Simulation summary

[DFT-HSE06] CrRh intermetallic (P4/mmm): density of states within about 0.4 eV of the Fermi level = 0.545 states/eV per atom
[DFT-PBEsol] Co2Pd3Pt3 (Fmmm): density of states within about 0.4 eV of the Fermi level = 1.384 states/eV per atom, spin polarisation near the Fermi level = -49.50 %, shear modulus (Hill average) = 94.03 GPa, Young's modulus (Hill average) = 248.9 GPa, highest zone-centre vibration of the computed cell = 258.4 cm⁻¹, largest spin moment on one atom = 1.998 μB
[DFT-PBEsol] magnesium yttrium indium oxide MgYIn2O (P4/mmm): density of states within about 0.4 eV of the Fermi level = 0.457 states/eV per atom, highest zone-centre vibration of the computed cell = 386.9 cm⁻¹
[DFT (LDA)] Ag3Pd5Ni2 intermetallic (Pm): density of states within about 0.4 eV of the Fermi level = 1.181 states/eV per atom, spin polarisation near the Fermi level = -29.29 %, largest spin moment on one atom = 0.637 μB
[DFT (LDA)] Sc3Hf2AlRh6 intermetallic (Immm), -3.6% biaxial strain in the (010) plane, other dimensions held: density of states within about 0.4 eV of the Fermi level = 0.596 states/eV per atom
[DFT-PBEsol] lanthanum yttrium hydride LaYH4 (P4/mmm), 1 + 1 superlattice: density of states within about 0.4 eV of the Fermi level = 0.280 states/eV per atom, shear modulus (Hill average) = 44.01 GPa, Young's modulus (Hill average) = 110.7 GPa, Drude plasma energy (mean over directions) = 3.942 eV, Drude plasma energy (in the basal plane) = 3.921 eV, Drude plasma energy (along c) = 3.983 eV
[DFT-r2SCAN] Cu3AuAg8 intermetallic (C2/m): density of states within about 0.4 eV of the Fermi level = 0.252 states/eV per atom, highest zone-centre vibration of the computed cell = 187.0 cm⁻¹
[DFT (LDA)] TiMo3Si2C6 (P3m1), +1.5% uniaxial strain along [0001], other dimensions held: density of states within about 0.4 eV of the Fermi level = 0.440 states/eV per atom
[HISS] AlB2-type MgB2 (P6/mmm): density of states within about 0.4 eV of the Fermi level = 0.176 states/eV per atom
[DFT-r2SCAN] barium copper oxide BaCuO2 (Cmmm): density of states within about 0.4 eV of the Fermi level = 0.204 states/eV per atom, highest zone-centre vibration of the computed cell = 434.9 cm⁻¹
[SG4] hafnium tantalum tungsten carbide HfTaW4C4 (P2/m): density of states within about 0.4 eV of the Fermi level = 0.418 states/eV per atom, energy of mixing from HfW2C2 and TaW2C2 in the R-3m structure = -3.942 meV/atom
[DFT-HSE06] zirconium vanadium carbide Zr5VC6 (P-3m1), on the lattice of Ta5VC6: density of states within about 0.4 eV of the Fermi level = 0.184 states/eV per atom